Computed values

polar o-HfO2 with 12.5% of the cations replaced by Ti, (111) film, in-plane biaxial strain +2%, a single quasi-random Hf28Ti4O64 configuration by DFT (LDA) (remark: not checked against measurements) → mean static dielectric constant at fixed strain 30.0, static dielectric constant normal to the film at fixed strain 26.0, mean electronic dielectric constant 5.45, κ along the long axis a (static, fixed strain) 24.1, ε_22^S (static) 33.3, polar-axis (c) static dielectric constant, strain-clamped 32.7
non-crystalline InGaZnO4 carrying 6.9 OH per nm² of surface, surface Zn atom (bonded to 3 O, and to F of the adsorbate; 1.4 Å below the adsorbate-free surface's top heavy atom) beside reacted NF3 (split into FNO (with O from the slab, with no bond to the surface), F (on Ga and Zn) and F (on Ga)), 0.86 nm⁻² coverage by r2SCAN ΔSCF on r2SCAN+rVV10 geometries (remark: its lab check passed, but had no case like this; one small patch, and a learned potential made the glass; the surface is metastable, as it has a lower form; its calibration, in a metal, may not carry over; other products may be lower) → Zn 2p3/2 core-level binding energy (CLBE, from the surface's pre-adsorption vacuum level, aligned to one measured peak) 1026.61 eV
pristine Ru(0001), reaction Ru(tmm)(CO)3 → C7H5O3Ru* + H* (by C-H scission; Ru(tmm)(CO)3 = tricarbonyl(trimethylenemethane)ruthenium) at a full inhibitor layer of methanethiol (bound by MeSH → CH3S* + ½ H2; 6.3 per nm²), less one molecule per cell,, 1.57 nm² supercell, gas pressure 10 Pa by transition-state theory on optB88-vdW//r2SCAN+rVV10 (remark: not checked against measurements; an unconfirmed saddle; the inhibitors move aside, over an unknown barrier; with estimated vibrations) → Arrhenius activation energy at 250 °C, relative to the adsorbed state 0.95 eV, common logarithm of the forward reaction rate coefficient (per second, from the adsorbed state) at 250 °C 3.3, log10 of the probability of reaction per gas-surface collision at 250 °C -8.7
MoO2I2* + H* → MoO2I* + HI* on Mo(321) by RPBE//rev-vdW-DF2 (remark: this method puts whole depositions too far uphill) → surface reaction energy ΔE, each adsorbate in its own cell 2.22 eV
bcc Mo(110) / FeB-type TiSi(010) junction, listed bottom to top, common cell with 14:3 surface unit cells, peak strain 1.6%, successive crystals' close-packed directions rotated 1° by DFT (PBEsol) (remark: the same calculation in r2SCAN missed its lab check; an idealized interface; a lower structure may exist) → work of adhesion of TiSi on Mo 4.03 J m⁻²
reaction W(N(CH3)2)2* + O* → W(CH3NCH2)(N(CH3)2)* + OH* on W(110) by r2SCAN+rVV10//rev-vdW-DF2 (remark: the same calculation in rev-vdW-DF2 missed its lab check) → activation energy relative to the separately adsorbed reactants 1.89 eV
the gas-phase dissociative electron attachment e⁻ + InF2(OH) → InF(OH) + F⁻ by ωB97M-V//ωB97X-D3(BJ) (remark: not checked against measurements) → minimum energy thermochemically required for the reaction at 0 K 1.13 eV
gas-phase reaction SeMe(CF3) → SeMe + CF3 by a collision-limit estimate on ωB97M-V//PBE0-D3(BJ) (remark: not checked against measurements) → upper bound on log10(k∞/s⁻¹) at 200 °C -11.5, upper bound on log10(k∞/s⁻¹) at 300 °C -6.3, upper bound on log10(k∞/s⁻¹) at 400 °C -2.6
monoclinic HfO2(001)/amorphous SiO2 stack, O atom (bonded to 1 Si at 1.63 Å and 2 Hf at 2.02 to 2.35 Å; 3.3 Å from the defect's centre; at the interface) at an O vacancy (charge -1; spin moment 1 μB; 0.2 Å into the monoclinic HfO2 from the interface) in a stack by HSE06 ΔSCF (remark: atoms' shifts narrowly missed their lab check; one small model of the interface; the mean of any spin-split line) → O 1s BE shift vs. the mean BE inside defect-free m-HfO2 -0.02 eV
O-deficient, Mg-doped monoclinic Hf0.5Zr0.5O2 (P21/c), 3.12% of cation sites holding Mg and 1.56% of O sites empty for charge neutrality, in-plane cell vectors of the polar phase's (001) plane scaled by +3% biaxial strain, own orientation of lowest energy, one special quasi-random Zr16Hf15MgO63 cell by r2SCAN+rVV10 → crystal volume per cation-sublattice site 35.18 Å³, (σ_xx + σ_yy)/2 with z along the plane normal, tensile positive 3.9 GPa
loss of I from Al(CH3CH(CH3)O)I* forming Al(CH3CH(CH3)O)* and I* over Al3Ti(110) (Al-terminated) by rev-vdW-DF2 (remark: this method puts whole depositions too far uphill) → surface reaction energy ΔE, each adsorbate in its own cell 0.76 eV
the gas-phase dissociative electron attachment e⁻ + HC3N → C2H⁻ + CN, parent molecule: cyanoacetylene by CCSD(T)//ωB97X-D3(BJ) (remark: not checked against measurements) → minimum energy thermochemically required for the reaction at 0 K 3.50 eV
cluster of 4 Ir atoms on the clean W termination of WC(0001), lowest total energy among the structures sampled, no cluster-surface reaction by r2SCAN+rVV10 (remark: this method missed its lab check; a larger cell may hold a lower, longer shape) → average adatom–adatom binding energy per atom of the cluster, isolated-adatom reference (positive = attractive) 0.26 eV, energy required to detach a single atom from the cluster onto the bare surface as an isolated adatom 0.40 eV, formation energy per atom relative to the bulk metal -0.02 eV, binding energy per atom relative to free atoms (positive = bound) 7.60 eV, energy cost of dividing into two surface-bound clusters with 2 and 2 atoms 1.00 eV
Ti2N (P42/mnm), Sn on Ti's site by DFT (r2SCAN) → Sn magnetic moment 0.0 μ_B, Ω_rel 6.5 Å³, shortest Sn-N interatomic distance 2.22 Å, shortest Sn-Ti interatomic distance 2.89 Å
low-cristobalite SiO2(101) carrying 4.9 Si-H moieties per nm², reaction SiMe3(NMe2) → SiMe3* + NMe2* (opening one of the surface's Si-O bonds; SiMe3(NMe2) = (dimethylamino)trimethylsilane), 1.63 nm² supercell, gas pressure 10 Pa by transition-state theory on rev-vdW-DF2//r2SCAN+rVV10 (remark: this method missed its lab check on sticking probabilities; with estimated vibrations) → common logarithm of the forward reaction rate coefficient (per second, from the adsorbed state) at 250 °C -7.9
N on O's site in amorphous In-Zn oxide (In:Zn = 1:2), charge +1, as N bonded to an O, with O bonded to Zn at 1.94 Å, Zn at 2.29 Å, In at 2.31 Å, and N bonded to Zn at 2.02 Å, Zn at 2.05 Å, Zn at 2.07 Å, Zn at 2.09 Å, Zn at 2.45 Å by DFT (r2SCAN) (remark: a learned potential made the glass) → O-N bond length 1.576 Å, highest harmonic wavenumber of the defect with the host atoms frozen 719 1/cm, Bader charge on that O atom -0.90 e, Bader charge on that N atom -0.97 e
gaseous InBr3(py)⁻, doublet, anion of: tribromo(pyridine)indium by ωB97X-D3(BJ) → Hirshfeld charge on In 0.48 e, per-atom Br Hirshfeld charge -0.34 e, Hirshfeld charge on the pyridine ligand -0.49 e, Hirshfeld spin density on In 0.02, Hirshfeld atomic spin population of each Br 0.00, Hirshfeld spin population on the pyridine ligand 0.98
a free-standing (010) film of 6 cation layers cut from monoclinic (P21/c) ZrO2, at -1.5% biaxial strain, bare by r2SCAN+rVV10 (remark: not checked against measurements) → specific surface energy (mean of both faces, relative to the equally strained crystal) 1.60 J m⁻², energy with respect to strain-free monoclinic bulk (P21/c) 443.4 meV per cation, energy of the bulk counterpart under the same strain above the strain-free bulk P21/c phase 11.2 meV per cation, magnitude of the vacuum-level offset between the two faces 0.00 eV
WCl5 adsorbed on hydroxylated α-Al2O3(0001), with 15.3 bridging OH per nm², coverage 0.73 per nm², intact by r2SCAN+rVV10 (remark: at best metastable, as a reacted form is lower in r2SCAN+rVV10; a bond of the surface opens) → Bader charge on the adsorbate (net, positive for electron loss) -0.25 e, vacuum energy level shift on adsorption 1.73 eV, size of the Hirshfeld-partitioned spin moment on the adsorbed species 1.00 μ_B
otherwise H-terminated Si(001)-(2×1) with a top layer of Ge, reaction PHC(CH3)3* → PH2* + CH2C(CH3)2(g) (β-hydride elimination; the group's β H atom goes to the P atom that bore the alkyl) at the two atoms of one dimer (Ge-PHC(CH3)3 and Ge-H), 2.36 nm² supercell by r2SCAN+rVV10 (remark: not checked against measurements) → reaction energy including product desorption 1.16 eV, reaction energy ΔE before by-product desorption, products adsorbed 0.96 eV, energy of desorption of the gaseous product 0.21 eV
V_In defect in the interface region of a-Al2O3 on a-In3GaZn2O8, within non-crystalline In3GaZn2O8, 2.3 Å from interface no. 1 by TASK (remark: one site in one model; shallow levels aren't counted; includes a wider rearrangement of the stack) → stable charge state at the a-In3GaZn2O8 VBM 2 e, thermodynamically stable charge state for E_F at the a-In3GaZn2O8 CBM -3 e
polar orthorhombic (Pca21) ZrO2 with Mg on 3.12% of the cation sites and compensating vacancies on 1.56% of the O sites, (001) film at +2% biaxial strain, one quasi-random Zr31MgO63 cell, uniform polarization reversal through the tetragonal structure by r2SCAN+rVV10 (remark: not checked against measurements; the band's highest image may be no saddle; the tetragonal structure is no minimum here, so the path may pass by others) → ferroelectric switching barrier 31.0 meV per formula unit
[MoCl(OH)(H2O)4]+ in aqueous media, oct., spin mult. 4 by B3LYP-D4/C-PCM with no outer waters → bond distance between Mo and Cl 2.423 Å, d(Mo–OH) 2.006 Å, shortest Mo–O(aqua) bond length 2.173 Å, longest Mo–OH2 bond length 2.234 Å
gas-phase reaction MoOCl4 + Si(OSiH3)3 → MoCl4 + Si(O)(OSiH3)3, second reactant: a molecular model of an E′ centre, which is a threefold Si with an unpaired electron; surface modeled: silica by r2SCAN-D4//ωB97X-D3(BJ) (remark: not checked against measurements; the pair has a much lower bound form, so the molecule may stay on the site instead) → enthalpy of reaction at 298 K -3.8 kJ/mol
gas-phase reaction Si(NMe2)3(OEt) → Si(NMe2)3(OH) + C2H4 by PBE0-D3(BJ) (remark: not checked against measurements) → Δ‡H at 298 K (one step) 263.6 kJ/mol, ΔS‡ (298 K, 1 bar), one step 7 J/(mol K)
WCl5 adsorbed on the Si-terminated (112) surface of tetragonal WSi2 by r2SCAN+rVV10//rev-vdW-DF2 (remark: the same calculation in rev-vdW-DF2 missed its lab check on binding energies) → Gibbs free energy change on adsorption (harmonic) at 200 °C and 10 Pa -1.75 eV, Gibbs free energy change on adsorption (harmonic) at 300 °C and 10 Pa -1.46 eV, Gibbs free energy change on adsorption (harmonic) at 400 °C and 10 Pa -1.18 eV
SiCH3* + H* → CH4* + Si* on CoSi (100), mixed Co–Si terminated surface by r2SCAN+rVV10//rev-vdW-DF2 (remark: the same calculation in rev-vdW-DF2 missed its lab check; the slab's lower magnetic state isn't used) → activation energy relative to the separately adsorbed reactants 1.86 eV
body-centered tetragonal In, crystal structure from r2SCAN by HSE06 + Boltzmann transport with a constant mean free path (remark: not checked against measurements) → orbital MR (B ⊥ I, Bλ = 100 T nm, three-axis average) 0.80 %, orbital MR (B ⊥ I, Bλ = 1000 T nm, three-axis average) 18 %, relative resistivity change from orbital motion in a longitudinal magnetic field, averaged over three axes at Bℓ = 100 T nm 0.33 %, relative resistivity change from orbital motion in a longitudinal magnetic field, averaged over three axes at Bℓ = 1000 T nm 6.9 %
Ir(CH2CHCH2)(CO)2* dissociation into Ir(CO)2* and CH2CHCH2* on Ir(111) by harmonic transition-state theory on optB88-vdW//rev-vdW-DF2 (remark: the same calculation in rev-vdW-DF2 missed its lab check on barriers) → log₁₀ of the forward rate constant k_f (s⁻¹) at 200 °C 5.1, log₁₀ of the forward rate constant k_f (s⁻¹) at 300 °C 6.5, log₁₀ of the forward rate constant k_f (s⁻¹) at 400 °C 7.5, log10 of the reverse rate constant in s⁻¹ at 300 °C, per site at unit coverages 5.2
the Σ3 (441)/(225)[1-10] asymmetric tilt grain boundary in rock-salt TiN by DFT (PBEsol) (remark: not checked against measurements; the cut leaves faces that lie above the crystal's plain ones) → work of separation (W_sep) 4.94 J m⁻²
gaseous CH3NCCH2, p = 10 Pa, p(N2) = 100 Pa by unimolecular rate theory on r2SCAN-D4//PBE0-D3(BJ) (remark: the same calculation in ωB97M-V missed its lab check on main-group rates; faster routes may be missing) → log10(k_max / s⁻¹) for total one-step unimolecular decomposition at 100 °C, with k_max an upper bound -11.6, log10(k_max / s⁻¹) for total one-step unimolecular decomposition at 200 °C, with k_max an upper bound -6.1, log10(k_max / s⁻¹) for total one-step unimolecular decomposition at 300 °C, with k_max an upper bound -2.6, log10(k_max / s⁻¹) for total one-step unimolecular decomposition at 400 °C, with k_max an upper bound -0.3, temperature giving an upper bound of 0.01 s⁻¹ on the total first-order rate constant for one-step unimolecular decomposition 325 °C
gaseous CoEt(CO)3⁺, doublet, cation of: tricarbonyl(ethyl)cobalt by ωB97X-D3(BJ) → max. Hirshfeld spin population per carbonyl ligand 0.03